First-principles data

We ran r2SCAN with spin–orbit coupling on electron transport in terbium cobalt silicide TbCoSi3 (space group I4mm) (remark: The undoped crystal's own electrons and holes change the coefficient by 10 μV/K or more up to 10²¹ per cm³ at 300 K, up to 10²¹ at 600 K and up to 10²¹ at 900 K, and the second set's often at heavier doping and lower temperature too. Those values, of which some even have their sign reversed, hang on the overlap, and on giving electrons and holes the same relaxation time) and found that its maximum PF/τ at 300 K is 0.055 ×10¹⁰ W/(m K² s), its maximum PF/τ at 600 K is 0.20 ×10¹⁰ W/(m K² s) and its maximum PF/τ at 900 K is 0.36 ×10¹⁰ W/(m K² s).
When K2NiF4-type K2MnF4 is calculated with r2SCAN+U, the E above hull is 1 meV/atom and the ρ is 3.02 g/cm^3. When it is measured, the density is 3 g/cm³ (K2NiF4 type, pycnometry).
When the cesium gadolinium cadmium telluride CsGdCdTe3 (space group Cmcm) (at 300 kelvin) is calculated with r2SCAN+rVV10, the lattice heat conductivity is 1.0 W/m·K, the isotopically pure lattice thermal conductivity is 1.0 W/m·K, the phonon thermal conductivity κph in grains of size 100 nm is 0.81 W/m·K, the thermal diffusivity due to phonons is 0.92 mm²/s, the constant-volume volumetric heat capacity ρc_v is 1.09 MJ/(m³ K) and the heat-capacity-weighted anharmonic phonon linewidth as a percentage of frequency is 2.2.
We ran r²SCAN on GdMoO4Cl (space group C2/m) and found that its average volume per atom is 17.8 Å³/atom.
When the La-Ni-Zn compound La2Ni2Zn (space group Immm) is calculated with r²SCAN, the pressure coefficient dω/dp of the highest optical phonon is 4.6 cm-1/GPa, the mode Grüneisen parameter γ(ω_max) is 1.90, the γ_min for phonon modes with ω ≥ 50 cm-1 is 0.0 and the bulk modulus B is 74 GPa.
When electron transport in β-Mg2V2O7 is calculated with HSE06 with spin–orbit coupling (remark: The electrons are so heavy that they may hop rather than move in bands, which the calculation assumes), the S (300 K, doping 1e+18 cm⁻³) is -729 uV/K, the S (300 K, doping 1e+19 cm⁻³) is -531 uV/K, the S (300 K, doping 1e+20 cm⁻³) is -333 uV/K and the S (300 K, doping 1e+21 cm⁻³) is -137 uV/K.
We ran r²SCAN on sulvanite (Cu3VS4) and found that its frequency of the strongest IR mode is 451 cm^-1, its intensity of the strongest IR band is 472 km/mol, its combined IR intensity of all vibrational modes is 526 km/mol and its highest polar LO phonon frequency is 459 cm^-1.
When SbSiTe3 (space group R-3) (at 600 kelvin) is calculated with r2SCAN+rVV10, the 100 × F_cubic/F_harmonic at classical thermal displacements is 26, the percentage share of four-phonon interactions in the scattering of heat-conducting phonons is 12 and the percentage of κ_lat carried by phonon coherences is 14.
We ran HSE06 with spin–orbit coupling on p-type transport in langasite-type Ca3Al3TaSi2O14 and found that its S (300 K, doping 1e+18 cm⁻³) is 738 uV/K, its S (300 K, doping 1e+19 cm⁻³) is 540 uV/K, its S (300 K, doping 1e+20 cm⁻³) is 346 uV/K and its S (300 K, doping 1e+21 cm⁻³) is 167 uV/K.
We ran r²SCAN on Mg3HgS4 (space group Pmn21) and found that its elastic stiffness constant C44 is 16.9 GPa, its elastic stiffness constant C55 is 16.9 GPa and its elastic stiffness constant C66 is 18.4 GPa.
When BaSr3Sb2O (space group I4mm) is calculated with r2SCAN+rVV10 and r2SCAN, the effective e33 along the optimum direction is 1.00 C m⁻², the effective d33 along the optimum direction is 19.2 pC/N, the maximum shear piezoelectric coefficient d is 19.7 pC/N, the magnitude of dh is 9.0 pC/N, the maximum longitudinal piezoelectric voltage coefficient is 116 mV m/N and the max. coupling kt² is 9.7 %.
We ran r2SCAN+rVV10 on ordered CrSe1.5S0.5 (space group P3m1) (at 600 kelvin) and found that its median velocity of phonons carrying heat along the best-conducting direction is 2.5 km s⁻¹ and its κ-weighted median phonon lifetime for transport along the most conductive direction is 14 ps.
We ran HSE06 with spin–orbit coupling on p-type transport in Ba5Bi2OSe (space group P4/mmm) and found that its S (600 K, doping 1e+18 cm⁻³) is 388 uV/K, its S (600 K, doping 1e+19 cm⁻³) is 215 uV/K and its S (600 K, doping 1e+20 cm⁻³) is 59 uV/K.
We ran r²SCAN on CaZr2TeO8 (space group Cmmm) (at 600 kelvin) and found that its median mean free path of heat carriers is 18 nm, its median phonon group velocity (heat-carrying modes) is 3.8 km s⁻¹ and its median heat-carrier lifetime is 4.4 ps.
We ran r²SCAN on half-Heusler TbNiSb (space group F-43m) and found that its mean on-site interatomic force constant (IFC) for Tb is 152 N/m, its mean on-site interatomic force constant (IFC) for Ni is 86 N/m and its mean on-site interatomic force constant (IFC) for Sb is 143 N/m.
We ran r²SCAN on the potassium manganese chromium oxide K3MnCrO8 (space group R3m) and found that its lattice vibrational free energy at 50 K is 65 meV/atom, its lattice vibrational free energy at 100 K is 62 meV/atom, its lattice vibrational free energy at 200 K is 46 meV/atom, its lattice vibrational free energy at 298 K is 23 meV/atom, its lattice vibrational free energy at 600 K is -86 meV/atom and its lattice vibrational free energy at 1000 K is -284 meV/atom.